monoclinic V3InO9 (C2/c), element: O
functional: GGA-PBEsol
remark: with PBEsol standing in
mean shielding of ¹⁷O: -406 ppm